Simulation summary

With GGA-PBEsol, we obtain for diffusion of the interstitial H along the Σ5 (310)[001] symmetric tilt grain boundary in diamond-cubic Si (charge 0) (remark: not checked against measurements) a segregation energy relative to the same defect in bulk Si (negative = favorable) of -0.41 eV.